crystal & symmetry & system & method & bulk modulus [GPa] \\
\hline
SrRu2S6 & P-31m & - & PBEsol & 100 \\
tetragonal HgCdSe$_{2}$ & P4/mmm, No. 123 & in the unit cell of CdHgS$_{2}$ & r2SCAN & 119 \\
Hg4Sn4PNAs6 & P1 & - & SevenNet-0+D3(BJ) (machine-learned potential) & 48 \\
monoclinic KCN$_{5}$O$_{2}$ & Cc, No. 9 & - & SevenNet-0 (machine-learned potential) & 10 \\